Compound  System  Theory  Remark  Result
InGaZnO4 (amorphous, low density, 5.53 g/cm³)  In atom (with a share of the trapped electrons; neighbours O at 2.13, 2.15, 2.19 and 2.35 Å; nearest metal In at 3.10 Å; 1.92 Å from the defect) at an O vacancy (charge 0; the missing O was bonded to 2 In and 2 Zn; nearest metals In at 1.6 Å, In at 1.9 Å, Zn at 2.4 Å, Zn at 3.1 Å and Ga at 3.6 Å)  DFT (r2SCAN)  such values missed their lab check, which had only other elements; a learned potential made the glass  quadrupole coupling constant C_Q of ¹¹⁵In -91 MHz; asymmetry parameter η of the electric field gradient tensor 0.62
gas-phase elimination of atomic oxygen from CrO2(NH2)2⁺ yielding CrO(NH2)2⁺  -  ωB97M-V//ωB97X-D3(BJ)  not checked against measurements; unsure, as CCSD(T) disagrees; the double hybrid and the other functionals disagree; spin-contaminated  ΔE of dissociation at 0 K 3.25 eV